r2SCAN run on Sr2Pt4AlSi3 (C222), Ba substituting for Sr, 1 in 6 finished: D(E) averaged from about 0.4 eV below to about 0.4 eV above EF = 0.506 states/eV per atom
r2SCAN run on Pb4Cd3S5Te2 (Cm) finished: theoretical largest spacing between adjacent energy levels near the Fermi level = 1.046 eV, theoretical E_LUMO − E_HOMO = 1.046 eV
LDA run on In2GaBSb4 (Pmm2) finished: D(E) averaged from about 0.4 eV below to about 0.4 eV above EF = 0.091 states/eV per atom
r2SCAN run on Ca2Rh3P (R-3m), Rh-site Pd (Pd_Rh), sublattice concentration 1/12 finished: substitutional energy = -0.17 eV
HSE06 run on YPt3As (I4mm), Ni substituting for Pt (8-fold site), 1 in 15 finished: D(E) averaged from about 0.4 eV below to about 0.4 eV above EF = 0.357 states/eV per atom
PBEsol+DMFT run on HfMnIr2Co2Al2 (P-4m2) finished: largest screened d-shell local moment in the paramagnetic phase = 3.436 μ_B, maximum instantaneous local moment of a d shell = 3.619 μ_B
vdW-DF2 run on Ag4TeO4S (P213), Cu substituting for Ag (3-fold site), 1 in 16 (remark: doubtful: it includes the strain energy of another functional's geometry) finished: substitutional energy = 0.23 eV
PBEsol run on BaZrAs2O8 (C2/m), Ge substituting for As, 1 in 8 finished: net spin magnetisation per cell = 1 μ_B, max. atomic spin moment ms = 0.495 μ_B